DFT results

r2SCAN gives tetragonal CoMnTi6 [I4/mmm, #139] (at 6 GPa) a ΔV/V0 of -3.924 %.
r2SCAN predicts that trigonal AuCoCu4Sn6 [P-3m1, #164] (at 20 GPa) has a ΔV/V0 of -13.31 %.